{"compound": "nickel niobate", "space_group": "P4₂/mnm, No. 136", "method": "r²SCAN+U+rVV10", "calculated electronic band gap [eV]": 2.65, "measured": "NiNb2O6 (columbite-type orthorhombic, Pbcn): band gap = 2.2 eV"}
{"compound": "ordered Cd₀.₇₅Zn₀.₂₅Te", "space_group": "I4̄2m, No. 121", "method": "HSE06+D3", "cell volume per atom [A^3/atom]": 31.9}
{"compound": "TaSi38BC40", "space_group": "Pmm2", "method": "r²SCAN+rVV10", "ρ [g/cc]": 3.50, "cohesive energy (E_coh) [eV/atom]": 6.60}
{"compound": "Pd3B", "space_group": "Pnma", "system": "(001) surface", "method": "RPBE", "RPBE-calculated oxygen adsorption energy ΔE_O* [eV]": -0.22, "RPBE adsorption energy of CO [eV]": -0.99, "ΔE_O* − ΔE_CO* from RPBE [eV]": 0.77}
{"compound": "TlV3O8", "space_group": "P21/m", "method": "r2SCAN meta-GGA", "area-weighted mean surface energy from the Wulff construction [J/m²]": 0.25, "area fraction of the dominant facet family in the Wulff shape [%]": 45, "Wulff shape flatness": 2.65, "elongation ratio of the Wulff shape": 1.01, "sphericity of the equilibrium crystal shape": 0.79, "formation energy of a 5 nm nanoparticle [eV/atom]": -2.305}
{"compound": "MgZn3O4", "space_group": "Pmn21", "method": "r²SCAN+rVV10", "formation energy from the elements [eV/atom]": -1.98}
{"compound": "(111) VCrB₈ surface", "space_group": "Pmmm, No. 47", "system": "spin polarization neglected", "method": "r2SCAN meta-GGA", "vacuum work function [eV]": 4.39}
{"compound": "Rh7AsP3", "space_group": "R3m", "method": "r2SCAN meta-GGA", "cell volume per atom [A^3/atom]": 15.2}
{"compound": "(100) Bi₇RuO₈(NO₃)₈ surface", "space_group": "P2, No. 3", "method": "r²SCAN+rVV10", "remark": "perhaps lowered by a distortion", "specific surface energy [J/m²]": 0.50}
{"compound": "BaSn₂O₅", "space_group": "P1̄, No. 2", "method": "HSE06 hybrid DFT", "total magnetic moment per atom [μB/atom]": 0.00}
{"compound": "Al₃S₄Cl", "space_group": "C2, No. 5", "method": "HSE06 hybrid DFT", "calculated electronic band gap [eV]": 3.39}
{"compound": "Al₇Cr₃Te₁₄", "space_group": "P3̄, No. 147", "method": "r²SCAN+rVV10", "layer exfoliation energy [meV/Å^2]": 15.1}
{"compound": "NbNiSi", "space_group": "Pnma, No. 62", "method": "r2SCAN meta-GGA", "ρ [g/cc]": 7.43, "energy above the convex hull of competing phases [meV atom⁻¹]": -47, "cohesive energy (E_coh) [eV/atom]": 6.01, "electronic DOS g(E_F) [per eV per atom]": 0.61}
{"compound": "(102) SrGeOSe₂ surface", "space_group": "P2₁2₁2₁, No. 19", "method": "r²SCAN+rVV10", "ionization potential (IP) [eV]": 5.87}
{"compound": "rubidium metatitanate", "space_group": "P1̄, No. 2", "method": "r2SCAN meta-GGA", "ρ [g/cc]": 3.66, "energy above the convex hull of competing phases [meV atom⁻¹]": 52, "cohesive energy (E_coh) [eV/atom]": 5.02}
{"compound": "(101) Sm₄Be₂Al₂O₁₁ surface", "space_group": "C2, No. 5", "method": "r2SCAN meta-GGA", "specific surface energy [J/m²]": 1.32}
{"compound": "Co₁₆Al₁₄SiB", "space_group": "Cmmm, No. 65", "method": "r2SCAN meta-GGA", "highest magnetic moment on any atom [Bohr magnetons]": 0.60, "μ_0M_s [T]": 0.00, "absolute spin polarisation at the Fermi level [%]": 0.00}
{"compound": "Cu₂SiO₃", "space_group": "P222₁, No. 17", "method": "HSE06 hybrid DFT", "calculated electronic band gap [eV]": 3.50}
{"compound": "PbHf₄SnN₃", "space_group": "R3m, No. 160", "method": "r2SCAN meta-GGA", "total magnetic moment per atom [μB/atom]": 0.00}
{"compound": "(010) BaNi₅Ga₃ surface", "space_group": "Pmma, No. 51", "system": "spin polarization neglected", "method": "r2SCAN meta-GGA", "vacuum work function [eV]": 1.38}
{"compound": "Mg2In12Sn10PTe23", "space_group": "Imm2", "system": "(001) surface", "method": "r²SCAN+rVV10", "specific surface energy [J/m²]": 0.41}
{"compound": "Hf15WC16", "space_group": "Im-3m", "method": "r2SCAN meta-GGA", "cell volume per atom [A^3/atom]": 12.3}
{"compound": "HfTi₂Ir₅", "space_group": "Cmmm, No. 65", "method": "OFR2", "ρ [g/cc]": 17.00, "electronic DOS g(E_F) [per eV per atom]": 0.51}
{"compound": "Ba2CaZn2", "space_group": "I4/mmm", "method": "r2SCAN meta-GGA", "incompressibility [GPa]": 18}
{"compound": "ZnMn(BO₃)₂", "space_group": "R3̄, No. 148", "method": "r²SCAN+rVV10", "calculated smallest valence-to-conduction band separation at the same k-point [eV]": 2.64}
{"compound": "perovskite lanthanum rhodate", "method": "HSE06 hybrid DFT", "calculated smallest valence-to-conduction band separation at the same k-point [eV]": 2.13, "calculated band gap in the presence of spin-orbit coupling [eV]": 2.11, "measured": "band gap = 1.35 eV, band gap = 1.6 eV (perovskite, approximate value)"}
{"compound": "Cs2Ni3C14Bi4", "space_group": "P6/m", "method": "r2SCAN meta-GGA", "calculated electronic band gap [eV]": 0.00}
{"compound": "Cu5Si", "space_group": "C2/m", "system": "(001) surface", "method": "r2SCAN meta-GGA", "specific surface energy [J/m²]": 0.95}
{"compound": "TaO(BO₃)", "space_group": "Imma, No. 74", "system": "(103) face", "method": "r²SCAN+rVV10", "specific surface energy [J/m²]": 0.83}
{"compound": "Mg2Mn3O8", "space_group": "R-3m", "method": "r2SCAN meta-GGA", "shear modulus [GPa]": 76, "Young's modulus (Y) [GPa]": 185}
{"compound": "U₂CN₂", "space_group": "P3̄m1, No. 164", "method": "r2SCAN meta-GGA", "total magnetic moment per atom [μB/atom]": 0.40}
{"compound": "Ca₃Al₃Ge₂TaO₁₄", "space_group": "P321, No. 150", "method": "derived from the study of a defect (r²SCAN, against HSE06's band edges), and from the study of self-trapping (r²SCAN, with the carrier's self-interaction removed)", "ΔE for replacing h⁺ with H⁺ [eV]": -1.36}